Calculated properties

hydrogenated amorphous carbon (a-C:H) with 36% H (modelled as C96H54), reaction C-C + HBr → C-Br + H-C of one molecule with one C-C bond, at one 1.58 Å bond picked for a low transition state, with the attacked C bonded to 1 H and 2 C, and the leaving C to 4 C at angles of 91°, 113° and 133° to the bond, before the molecule comes | r2SCAN+rVV10 (remark: the glass is a bond-switching model) | net charge on the attacked C by Bader partitioning -0.10 e | partial charge (Bader) on the leaving C -0.02 e